{"compound": "OsIn3", "space_group": "P42/mnm", "method": "rSCAN", "remark": "doubtful: it includes the strain energy of another functional's geometry", "E_f [eV atom⁻¹]": -0.1}
{"compound": "NiCoCl6", "space_group": "R3m", "method": "BEEF-vdW", "theoretical band-gap energy [eV]": 0.0}
{"compound": "CdBe3Se2Te2", "space_group": "R3m", "method": "PBEsol", "E_f [eV atom⁻¹]": -0.5}
{"compound": "TlAsH4", "space_group": "C2", "method": "PBEsol", "crystal density [g/cc]": 5.266, "average nearest-neighbor distance ⟨d_NN⟩ [Å]": 1.762, "a-axis lattice constant [Å]": 6.607, "b lattice parameter [Å]": 4.597, "unit-cell edge length c [Å]": 6.103, "cell angle beta (conventional cell) [deg]": 105.4}